First-principles data

optB86b-vdW on r2SCAN geometries run on zirconium diboride (space group P6/mmm), cobalt impurity atoms dissolved, element-rich limits at μi = μi(pure element) or where a vacancy formation energy reaches zero, other compounds neglected (remark: not checked against measurements; may not be converged with the cell's size; this route is in doubt) finished: equilibrium activation energy of diffusion as an interstitial, from its most stable site (Zr-rich) = 6.27 eV, equilibrium activation energy of diffusion as an interstitial, from its most stable site (B-rich) = 5.94 eV
scalar-relativistic MP2 run on O–Cd pair (neutral atoms, isolated), lowest state found, referenced to the free atoms (remark: not checked against measurements) finished: interaction energy (1.8 Å apart) = -1.290 eV, interaction energy (2 Å apart) = -1.013 eV
rev-vdW-DF2 run on atomic Si adsorbed on Si-terminated tetragonal MoSi2(112) precovered with 7.3 Si per nm², simulation cell of 1.24 nm² in the surface plane (remark: the surface itself rearranges; the layer rearranges into a lower form than its reference; the search may have missed a lower arrangement of the layer) finished: net Bader charge on the adsorbate = 0.09 e, work function change on adsorption = -0.15 eV, highest harmonic wavenumber of the adsorbate = 264 cm-1
RPBE run on one Cu adatom on the Co(0001) surface biaxially compressed by 1.5% (remark: not checked against measurements) finished: hopping diffusion barrier in the easiest direction = 0.055 eV
DD-r2SCAN run on monoclinic ZrO2 (space group P21/c), Ge on Zr's site, in its lowest form at each charge (remark: not checked against measurements) finished: relaxation volume (charge 0) = -3.2 Å³, slope of the formation energy with tensile biaxial strain in the (001) plane (charge 0) = 211 meV/%, slope of the formation energy with tensile strain under uniaxial stress along [100] (charge 0) = 24 meV/%
LDA on r2SCAN+rVV10 geometries run on freestanding (001)-oriented HfO2 thin film 6 cation layers thick, cut from the ferroelectric orthorhombic Pca2_1 phase, polar axis c, 1×2 cell, with 2 × (OH⁻ added on the positive face and H⁺ added on the negative face), doped with 1 La for Hf and 1 F for O per 52 Å² cell, dopants in the middle layers (remark: not checked against measurements; sensitive to the arrangement of H; its sign can depend on which middle layer the dopants took) finished: change on doping in the vacuum-level step (polarization's positive face minus polarization's negative face) = -1.11 eV
DFT-HSE06 run on hydrogen-occupied oxygen vacancy (one H) in a-In-Ga-Zn-O, metal atomic ratio In:Ga:Zn = 4:1:1, mean value over the sites (remark: a learned potential made the glass; not checked against measurements) finished: reaction energy per H of filling the vacancy from H2 gas (negative if favourable) (charge 0 when empty and +1 when filled, Fermi level at the conduction band minimum) = -0.60 eV, reaction energy per H of filling the vacancy from H2 gas (negative if favourable) (charge +2 when empty and +1 when filled, Fermi level at the conduction band minimum) = 0.11 eV
transition-state theory on optB88-vdW//r2SCAN+rVV10 run on Mo(110) with a (2×1) overlayer of 0.5 ML O in threefold hollow sites, reaction BuSH → SBu* + H* (by S-H scission, with the H going to the surface's O; BuSH = butanethiol), 1.12 nm² supercell, gas pressure 10 Pa (remark: r2SCAN+rVV10 missed its lab check on sticking probabilities) finished: log10 of the rate constant of the reaction from the adsorbed state in s⁻¹ (250 °C) = 10.4